{"formula": "α-cristobalite SiO2(101) slab terminated by 4.9 single Si–OH groups per nm² of surface", "case": "etch step (*O)3SiF + HCl(g) + NH3(g) → (*O)2SiClF + *OH + NH3(g) (HCl breaking the Si-O back bond, with NH3 as the proton's relay), in-plane cell area of 1.63 nm²", "xc": "rev-vdW-DF2//r2SCAN+rVV10", "remark": "r2SCAN+rVV10 missed its lab check on barriers; a higher saddle may lie on the way; the product is barely a minimum; the saddle covers only a later part of the step; the saddle covers only part of the step", "reverse barrier (from the adsorbed products) [eV]": 0.00}
{"formula": "stepped Si(001)-(2×1) with nonrebonded SB steps, H-terminated except at the reaction site", "case": "reaction SiCl3* + H* → SiCl2* + HCl(g) (elimination from an adsorbed fragment; the group's Cl leaves with the other site's H) at two neighbouring atoms of a step's edge (Si-SiCl3 and Si-H), surface supercell of 4.73 nm²", "xc": "r2SCAN+rVV10", "remark": "not checked against measurements; a lower path may exist; the path's product lies well above the lowest", "reverse barrier (from the adsorbed products) [eV]": 0.55}